Crystal  Symmetry  System  Method  Remark  Result
reaction RuFCl3(g) + e⁻ → RuFCl2⁻(g) + Cl(g)  -  -  B2GP-PLYP-D3(BJ)//ωB97X-D3(BJ)  not checked against measurements; a ground state's spin is unsure  0 K thermochemical threshold energy -1.05 eV
cyclo[C(CH(CH3)2)CHCHC(CH3)(O)CHCH]_ad → cyclo[C(C(CH3)2)CHCHC(CH3)(O)CHCH]_ad + H_ad on the (10-11) surface of Ru  -  -  optB88-vdW//rev-vdW-DF2  not checked against measurements  Δ_rE for separately adsorbed species -0.34 eV
Cl substituting for Co at the coincidence interface of B20 CoSi(001) with two sheets of graphene  -  one solute atom per 0.77 nm², matched at 4:15 surface cells, rotated by 15°, graphene strained by 0.8% and -3%  rev-vdW-DF2  the same calculation in r2SCAN missed its lab check; an idealized interface, with no sites tried inside the graphene; the interface was relaxed in a higher electronic state  Rice-Wang strengthening energy per solute atom (positive = strengthening, negative = embrittling), solute remaining on the CoSi surface -1.53 eV
gas-phase dissociative ionization e⁻ + ZnMe2(OMe2) → ZnMe(OMe2) + CH3⁺ + 2 e⁻  -  -  r2SCAN-D4//ωB97X-D3(BJ)  not checked against measurements  0 K thermochemical threshold energy 13.12 eV
the gas-phase dissociative electron attachment e⁻ + SnMe2Et → SnMe2⁻ + C2H5  -  -  r2SCAN-D4//ωB97X-D3(BJ)  not checked against measurements  0 K thermochemical threshold energy 0.52 eV
aqueous-phase Si–Cl scission of SiCl2(OH)-Cl by the HF2⁻ ion  -  plus 3 explicit H2O, etchant conc. 1 M, proceeding associatively  ωB97M-V/SMD//B3LYP-D4  this method missed its lab check; the change with temperature is unreliable  Gibbs free energy barrier at 80 °C (largest rise from the reactants or any preceding minimum) 40.8 kJ mol⁻¹; common logarithm of the transition-state theory (TST) rate per bond per second in 1 molar etchant at 80 °C 6.8
gaseous GeH3Cl  -  name: chlorogermane  ωB97X-D3(BJ)  -  germanium–hydrogen distance (centre to ligand) 1.528 Å; distance between Ge and Cl 2.152 Å; Cl–Ge–H interatomic angle 107 deg; H–Ge–H angle 112 deg
interstitial Cu in amorphous Si2N2O  -  ground-state site in each structural model, averaged over models  DD-PBE0 on r2SCAN geometries  not checked against measurements; a learned potential made the glass; the guest binds to a flaw of the glass in some cells  double donor level (2+/+) above E_v 0.52 eV; transition level (+/−) above E_v 3.40 eV
cubic Y2O3  -  platinum interstitial  G₀W₀@r2SCAN + r2SCAN relaxation energies  a lower state may be missing; spin-orbit coupling matters here, and is left out; less sure for a partly filled d or f shell; the host's gap may be too narrow; not converged with the cell's size; not checked against measurements  transition level (2+/0) above E_v 2.49 eV; transition level (0/2−) above E_v 4.15 eV
interstitial H near the interface of amorphous ZrO2 on amorphous Al2O3  -  3.3 Å into the amorphous ZrO2 from interface 1, bonded to 1 O at charge +1, bonded to 2 Zr at charge -1  HISS  one site in one model; a metastable level in HSE06; the same calculation in HSE06 missed its lab check  Fermi level above the amorphous ZrO2 VBM at which charge states 0 and -1 have equal formation energy 2.49 eV
indium gallium oxide (amorphous, 1 In per 1 Ga)  -  Ga atom (bonded to 4 O; 2.94 Å from the defect) at interstitial H (charge -1; as a hydroxyl; nearest metals Ga at 2.4 Å, In at 2.6 Å, In at 2.7 Å, Ga at 2.8 Å and Ga at 2.9 Å)  r2SCAN  such values missed their lab check; a learned potential made the glass; the structure isn't a minimum in HSE06; metals trap two of the electrons, and in HSE06 such forms are almost never as stable as charge +1; includes a lasting rearrangement of the glass  NQCC C_Q for Ga-71 16.1 MHz; EFG asymmetry parameter η 0.63
gallium zinc oxide (amorphous, 5 Ga per 1 Zn)  -  O atom (bonded to 3 Ga and 1 Zn at 1.87 to 2.18 Å), pristine, quenched model 1  HSE06 on r2SCAN geometries  such values missed their lab check; a learned potential made the glass  ¹⁷O quadrupole coupling constant (C_Q) 2.73 MHz
Ti2AlN  P6_3/mmc, #194  titanium-site silicon  optB86b-vdW on r2SCAN geometries  not checked against measurements  solution energy of Si relative to bulk Si and bulk Ti 3.65 eV
(100) HfF4  -  reaction Hf* + 4 F* + 2 PMe3(g) → Hf vacancy + HfF4(PMe3)2(g) at a top Hf atom (originally bonded to 6 F), 1.52 nm² supercell  HSE06-D3(BJ)//r2SCAN+rVV10  not checked against measurements  overall reaction energy, normalized per atom removed 1.50 eV
a rearranged form of hydroxylated hexagonal La2O3(0001), with OH, after adsorbing 0.8 HF per nm²  -  1.20 nm² cell  r2SCAN+rVV10  a rebuilt layer, which a real surface needn't reach  back-bond scission count per cell 3
OH-terminated α-cristobalite SiO2(101) (4.9 single silanols/nm²)  -  etch step H(g) → H (on its neighbour O), with none of the surface's bonds parted (the first reaction of H• near the Si-O back bond of (*O)2(*S)SiF; S in place of one of the site's O neighbours), 1.63 nm² supercell  ωB97M-V//r2SCAN+rVV10 with a CCSD(T) cluster correction  not checked against measurements  adsorption energy of the unreacted molecule (negative = exothermic) 0.03 eV